Simulation summary

We ran ωB97M-V//r2SCAN+rVV10 with a CCSD(T) cluster correction on the reaction Ga(CH3)2* + H* → GaCH3* + CH4(g) (elimination from an adsorbed fragment; the group's CH3 leaves with the other site's H) at two bonded surface atoms (Ge-Ga(CH3)2 and Ge-H) on hydrogen-passivated germanium (110) surface outside the reaction site (periodic surface cell, 1.36 nm²) (remark: not checked against measurements) and found that its activation energy E_a is 2.12 eV and its backward barrier from the adsorbed products is 1.39 eV.

We ran HSE06 ΔSCF on r2SCAN+rVV10 geometries on an N atom (bonded to 3 C, and to Si of the surface) of intact adsorbed NMe3 on a-SiO2 (4.1 F/nm²) (at a coverage of 0.69/nm²) (remark: its lab check passed, but had no case like this; one small patch, and a learned potential made the glass; the surface is metastable, as it has a lower form) and found that its E_B(N 1s) (adsorbate-free surface E_vac = 0, calibrated to one experimental line) is 406.82 eV.

We ran r2SCAN+rVV10 on a single Ag adatom at a B step (with a triangular microfacet) of Zn(0001) (remark: this method missed its lab check on barriers) and found that its terrace migration energy for hopping, upper terrace is 0.011 eV, its hop barrier for an adatom attached at the step's foot, moving along the step is 0.297 eV, its descent saddle-point energy for the hop mechanism, relative to the upper-edge adsorption site is 0.072 eV, its Ehrlich–Schwoebel barrier for hopping (step-descent saddle energy minus terrace saddle energy) is -0.089 eV, its push-out barrier for step descent, from the upper edge is 0.013 eV and its Ehrlich–Schwoebel barrier for exchange (step-descent saddle energy minus terrace saddle energy) is -0.148 eV.

We ran r2SCAN+rVV10 on the band of the umbrella of CH3 bonded to Si (3 modes per cell) at the reacting site before the step O-SiMe3* + AlMe3 → O-AlMe2* + SiMe4 (earlier: SiMe3(NMe2) binds at O-H and loses NMe2 as HNMe2) on hydroxylated α-Al2O3(0001), with 15.3 bridging OH per nm² (1.4 nm² cell) (remark: not checked against measurements) and found that its integrated IR absorption intensity per cell, polarised along the surface normal is 31 km/mol.

When an O atom (bonded to 4 Ga; 2.99 Å from the defect) at interstitial H (charge +1; as a hydroxyl; nearest metals Ga at 2.3 Å, Ga at 2.6 Å, Ga at 2.7 Å, Ga at 2.7 Å and Ga at 2.9 Å) in a-Ga2O3 is calculated with HSE06 on r2SCAN geometries (remark: such values missed their lab check; a learned potential made the glass), the C_Q(¹⁷O) is -2.50 MHz.

When CF4 adsorbed on a free monolayer of WSe2 (coverage 0.66 per nm², intact) is calculated with r2SCAN+rVV10, the Q_Bader(adsorbate), net is -0.03 e and the vacuum energy level shift on adsorption is -0.02 eV.

When an In atom (bonded to 4 O; 3.24 Å from the defect) at an O vacancy holding two H (charge 0; as two H on metals; the missing O was bonded to 3 Ga; nearest metals Ga at 2.1 Å, Ga at 2.3 Å, Ga at 2.9 Å, Zn at 3.0 Å and Ga at 3.2 Å) in amorphous indium gallium zinc oxide with an atomic ratio of In:Ga:Zn = 1:4:1 is calculated with r2SCAN (remark: not checked against measurements; a learned potential made the glass; includes a lasting rearrangement of the glass; with the core hole its sign may differ), the initial-state chemical shift of the In 1s binding energy from its mean in the defect-free film is 0.30 eV and the initial-state In 1s core-level binding energy shift relative to the same atom in the defect-free structure is -0.07 eV.

When a gadolinium-for-hafnium substitution in zircon-type hafnium silicate (atoms exchanged with reservoirs of the pure elements) is calculated with HSE06 (remark: a lower state may be missing; a hybrid suits this metal reservoir poorly; the guest's 4f shell is frozen; not checked against measurements), the formation energy with the Fermi level at midgap is 0.74 eV, the most stable charge state with the Fermi level at midgap is -1 e, the formation energy (charge +1, Fermi level at VBM) is 3.67 eV and the formation energy (charge -1, Fermi level at VBM) is 4.36 eV.